Computed values

ωB97X-D3(BJ) run on pre-reactive complex for the protonolysis reaction Ga(C2H5)3 + CH3OH → Ga(C2H5)2(CH3O) + C2H6 in the gas phase, 2S+1 = 1 finished: S − S(separated reactants) at 298 K and 1 bar = -157.1 J/(mol K), sum of Hirshfeld charges on the atoms of the first reactant = -0.22 e
ωB97X-D3(BJ) run on intermediate in the gas-phase ligand-exchange reaction Rh(CH2CHCH2)3 + Al(C2H5)3 → Rh(CH2CHCH2)2(C2H5) + Al(CH2CHCH2)(C2H5)2, S = 0, new bonds formed and old bonds not yet broken finished: S − S(separated reactants) at 298 K and 1 bar = -221.0 J/(mol K), r(Rh–Al) for the extra bond linking the two reactants = 2.49 angstrom, Rh-Al MBO (additional reactant–reactant bond) = 0.33, r(H–Al) for the extra bond linking the two reactants = 2.17 angstrom, H-Al MBO (additional reactant–reactant bond) = 0.12, sum of Hirshfeld charges on the atoms of the first reactant = 0.15 e
ωB97X-D3(BJ) run on reactant adduct in the vapor-phase ligand-exchange step IrF6 + BCl3 → IrClF5 + BCl2F, spin-3/2 state finished: S − S(separated reactants) at 298 K and 1 bar = -126.6 J/(mol K), sum of Hirshfeld charges on the atoms of the first reactant = -0.31 e, fragment spin population of reactant 1 = 2.01
ωB97X-D3(BJ) run on intermediate in the gas-phase ligand-exchange reaction Co(CH2CHCH2)(CO)3 + Al(CH3)2Cl → CoCl(CO)3 + Al(CH2CHCH2)(CH3)2, S = 0, new bonds formed and old bonds not yet broken finished: S − S(separated reactants) at 298 K and 1 bar = -184.9 J/(mol K), sum of Hirshfeld charges on the atoms of the first reactant = 0.12 e
ωB97X-D3(BJ) run on post-reaction complex of the gas-phase protolysis Rh(CH2CHCH2)(CO)2 + HCOOH → Rh(HCOO)(CO)2 + CH3CHCH2, 2S+1 = 1 finished: S − S(separated reactants) at 298 K and 1 bar = -158.2 J/(mol K), sum of Hirshfeld charges on the atoms of the first reactant = 0.34 e
ωB97X-D3(BJ) run on the reactant complex of the gas-phase abstraction WF5 + H → WF4 + HF, singlet finished: S − S(separated reactants) at 298 K and 1 bar = -119.9 J/(mol K), r(W–H) for the extra bond linking the two reactants = 1.71 angstrom, W-H MBO (additional reactant–reactant bond) = 0.95, sum of Hirshfeld charges on the atoms of the first reactant = 0.06 e
ωB97X-D3(BJ) run on the product complex of the gas-phase reaction MoOF4 + Si(NH2)3 → MoF4 + Si(O)(NH2)3, doublet; second reactant: a molecular model of a K centre, which is a threefold Si with an unpaired electron; surface modeled: silicon nitride finished: S − S(separated reactants) at 298 K and 1 bar = -183.9 J/(mol K), r(Mo–N) for the extra bond linking the two reactants = 2.28 angstrom, Mo-N MBO (additional reactant–reactant bond) = 0.50, sum of Hirshfeld charges on the atoms of the first reactant = -0.48 e, fragment spin population of reactant 1 = 0.98
ωB97X-D3(BJ) run on pre-reactive complex for the protonolysis reaction ZnCl2 + HCOOH → Zn(HCOO)Cl + HCl in the gas phase, 2S+1 = 1 finished: S − S(separated reactants) at 298 K and 1 bar = -139.5 J/(mol K), sum of Hirshfeld charges on the atoms of the first reactant = -0.11 e
ωB97X-D3(BJ) run on the product complex of the gas-phase reaction CH3CH2OH + Si(O)(OSiH3)3 → CH2CH2OH + Si(OH)(OSiH3)3, doublet; second reactant: a molecular model of a non-bridging oxygen, which is an Si-O radical; surface modeled: silica finished: S − S(separated reactants) at 298 K and 1 bar = -177.2 J/(mol K), sum of Hirshfeld charges on the atoms of the first reactant = 0.29 e, fragment spin population of reactant 1 = 0.97
ωB97X-D3(BJ) run on reactant complex for gas-phase oxidative addition of H2O to W(CO)5 to give WH(OH)(CO)5, 2S+1 = 1 finished: S − S(separated reactants) at 298 K and 1 bar = -124.8 J/(mol K), sum of Hirshfeld charges on the atoms of the first reactant = -0.23 e
ωB97X-D3(BJ) run on intermediate in the gas-phase ligand-exchange reaction IrF6 + Al(CH3)3 → Ir(CH3)F5 + Al(CH3)2F, quartet, whose only reacting bonds are the old Ir-F and the new Al-F finished: S − S(separated reactants) at 298 K and 1 bar = -96.4 J/(mol K), r(F–Al) for the extra bond linking the two reactants = 1.88 angstrom, F-Al MBO (additional reactant–reactant bond) = 0.53, sum of Hirshfeld charges on the atoms of the first reactant = -0.17 e, fragment spin population of reactant 1 = 2.01
ωB97X-D3(BJ) run on reactant-side complex (gas-phase insertion, In(CH3)3 + SiH2 → In(SiH2CH3)(CH3)2), 2S+1 = 1 finished: S − S(separated reactants) at 298 K and 1 bar = -128.1 J/(mol K), sum of Hirshfeld charges on the atoms of the first reactant = 0.20 e
ωB97X-D3(BJ) run on Al(CH3)3···(CH3)3CNH2 reactant complex on the gas-phase protonolysis pathway to Al((CH3)3CNH)(CH3)2 + CH4, 2S+1 = 1 finished: S − S(separated reactants) at 298 K and 1 bar = -177.5 J/(mol K), sum of Hirshfeld charges on the atoms of the first reactant = -0.33 e
ωB97X-D3(BJ) run on product complex for the gas-phase ligand-exchange reaction InCl3 + AlI3 → InCl2I + AlClI2, 2S+1 = 1 finished: S − S(separated reactants) at 298 K and 1 bar = -162.4 J/(mol K), r(In–I) for the extra bond linking the two reactants = 2.74 angstrom, In-I MBO (additional reactant–reactant bond) = 0.65, r(Cl–Al) for the extra bond linking the two reactants = 2.23 angstrom, Cl-Al MBO (additional reactant–reactant bond) = 0.81, sum of Hirshfeld charges on the atoms of the first reactant = -0.09 e
ωB97X-D3(BJ) run on post-reaction complex in the gas-phase reaction of HF with Si(OCH3)(OSiH3)3 to give CH3OH and SiF(OSiH3)3, singlet; second reactant: a molecular model of a methoxy group; surface modeled: silica finished: S − S(separated reactants) at 298 K and 1 bar = -150.1 J/(mol K), sum of Hirshfeld charges on the atoms of the first reactant = -0.01 e
ωB97X-D3(BJ) run on pre-reactive complex for the protonolysis reaction HfCl4 + HCOOH → Hf(HCOO)Cl3 + HCl in the gas phase, 2S+1 = 1 finished: S − S(separated reactants) at 298 K and 1 bar = -152.5 J/(mol K), sum of Hirshfeld charges on the atoms of the first reactant = -0.19 e
ωB97X-D3(BJ) run on precursor complex for gas-phase conversion of HfCl4 and SiH3OH into Hf(OSiH3)Cl3 and HCl, singlet; second reactant: a molecular model of a lone silanol, in its smallest model; surface modeled: silica finished: S − S(separated reactants) at 298 K and 1 bar = -144.7 J/(mol K), sum of Hirshfeld charges on the atoms of the first reactant = -0.18 e
ωB97X-D3(BJ) run on pre-reactive complex for the protonolysis reaction TiI4 + CH3OH → Ti(CH3O)I3 + HI in the gas phase, 2S+1 = 1 finished: S − S(separated reactants) at 298 K and 1 bar = -138.5 J/(mol K), sum of Hirshfeld charges on the atoms of the first reactant = -0.19 e
ωB97X-D3(BJ) run on reactant complex of the gas-phase protolysis ZnCl2 + HN(CH3)2 → Zn(N(CH3)2)Cl + HCl, 2S+1 = 1 finished: S − S(separated reactants) at 298 K and 1 bar = -131.5 J/(mol K), sum of Hirshfeld charges on the atoms of the first reactant = -0.26 e
ωB97X-D3(BJ) run on reactant complex (RC) for the addition reaction MoO2F2 + N2H4 → MoO(NH2NH)(OH)F2 in the gas phase, 2S+1 = 1 finished: S − S(separated reactants) at 298 K and 1 bar = -164.0 J/(mol K), sum of Hirshfeld charges on the atoms of the first reactant = -0.28 e
ωB97X-D3(BJ) run on an intermediate of the gas-phase ligand exchange MoO2Br2 + AlI3 → MoO2BrI + AlBrI2, singlet, with both the old and the new bonds finished: S − S(separated reactants) at 298 K and 1 bar = -169.4 J/(mol K), sum of Hirshfeld charges on the atoms of the first reactant = 0.00 e
ωB97X-D3(BJ) run on the reactant complex of the gas-phase ligand exchange Ni(CH2CHCH2)Cp + AlH(CH3)2 → NiHCp + Al(CH2CHCH2)(CH3)2, singlet finished: S − S(separated reactants) at 298 K and 1 bar = -182.4 J/(mol K), r(Ni–Al) for the extra bond linking the two reactants = 2.55 angstrom, Ni-Al MBO (additional reactant–reactant bond) = 0.26, r(C–Al) for the extra bond linking the two reactants = 2.13 angstrom, C-Al MBO (additional reactant–reactant bond) = 0.55, sum of Hirshfeld charges on the atoms of the first reactant = 0.10 e
ωB97X-D3(BJ) run on reactant-complex minimum on the gas-phase potential energy surface for HfCl4 + Si(OH)(OSiH3)3 → Hf(OSi(OSiH3)3)Cl3 + HCl, singlet; second reactant: a molecular model of a lone silanol; surface modeled: silica finished: S − S(separated reactants) at 298 K and 1 bar = -220.4 J/(mol K), r(Hf–O) for the extra bond linking the two reactants = 2.33 angstrom, Hf-O MBO (additional reactant–reactant bond) = 0.27, sum of Hirshfeld charges on the atoms of the first reactant = -0.25 e
ωB97X-D3(BJ) run on intermediate of the gas-phase reaction RuCp2 + SiF(OSiH3)3 → RuCpF + Si(OSiH3)3(cyclo[CHCHCHCHCH]), singlet, with both the old and the new bonds; second reactant: a molecular model of a fluoride; surface modeled: silica finished: S − S(separated reactants) at 298 K and 1 bar = -194.3 J/(mol K), sum of Hirshfeld charges on the atoms of the first reactant = 0.46 e
ωB97X-D3(BJ) run on intermediate in the gas-phase ligand-exchange reaction MoF6 + AlI3 → MoF5I + AlFI2, S = 0, new bonds formed and old bonds not yet broken finished: S − S(separated reactants) at 298 K and 1 bar = -163.7 J/(mol K), sum of Hirshfeld charges on the atoms of the first reactant = -0.05 e
ωB97X-D3(BJ) run on pre-reaction complex for the gas-phase abstraction reaction HfCl4 + SiH3 → HfCl3 + SiH3Cl, doublet state finished: S − S(separated reactants) at 298 K and 1 bar = -133.1 J/(mol K), r(Hf–Si) for the extra bond linking the two reactants = 3.02 angstrom, Hf-Si MBO (additional reactant–reactant bond) = 0.33, sum of Hirshfeld charges on the atoms of the first reactant = -0.08 e, fragment spin population of reactant 1 = 0.36
ωB97X-D3(BJ) run on product complex of the gas-phase silylation Ta((CH3)3CN)(N(CH3)2)3 + Si2H6 → Ta((CH3)3CN)(N(CH3)2)2(SiH3) + SiH3N(CH3)2, 2S+1 = 1 finished: S − S(separated reactants) at 298 K and 1 bar = -189.2 J/(mol K), sum of Hirshfeld charges on the atoms of the first reactant = 0.11 e
ωB97X-D3(BJ) run on the product complex of the gas-phase ligand exchange RhF6 + Al(CH3)3 → Rh(CH3)F5 + Al(CH3)2F, quartet finished: S − S(separated reactants) at 298 K and 1 bar = -115.7 J/(mol K), d(F–Al) of the shorter extra bond linking the two reactants = 1.76 angstrom, bond order (Mayer) of the shorter extra fluorine–aluminum bond joining the two reactants = 0.70, length of the longer additional bond between the reactants (F-Al) = 1.90 angstrom, F-Al Mayer bond index for the longer of the additional bonds between the reactant fragments = 0.44, sum of Hirshfeld charges on the atoms of the first reactant = -0.54 e
ωB97X-D3(BJ) run on reactant complex of the gas-phase reaction Si(CH3)3(N(CH3)2) + C6H5OH → Si(CH3)3(OC6H5) + HN(CH3)2, singlet; second reactant: a molecular model of a phenolic hydroxyl; surface modeled: an oxidised carbon mask, or a resist finished: S − S(separated reactants) at 298 K and 1 bar = -172.3 J/(mol K), sum of Hirshfeld charges on the atoms of the first reactant = 0.10 e
ωB97X-D3(BJ) run on pre-reactive complex for the protonolysis reaction ScCl3 + HCOOH → Sc(HCOO)Cl2 + HCl in the gas phase, 2S+1 = 1 finished: S − S(separated reactants) at 298 K and 1 bar = -158.1 J/(mol K), sum of Hirshfeld charges on the atoms of the first reactant = -0.22 e
ωB97X-D3(BJ) run on IrF6···HN(CH3)2 reactant complex on the gas-phase protonolysis pathway to Ir(N(CH3)2)F5 + HF, spin-3/2 state finished: S − S(separated reactants) at 298 K and 1 bar = -115.3 J/(mol K), sum of Hirshfeld charges on the atoms of the first reactant = -0.68 e, fragment spin population of reactant 1 = 2.01
ωB97X-D3(BJ) run on product complex of the gas-phase abstraction Cu(acac)2 + OH → Cu(CH3C(O)CHC(CH2)O)(acac) + H2O, triplet; acac: acetylacetonate finished: S − S(separated reactants) at 298 K and 1 bar = -104.2 J/(mol K), sum of Hirshfeld charges on the atoms of the first reactant = 0.22 e, fragment spin population of reactant 1 = 2.00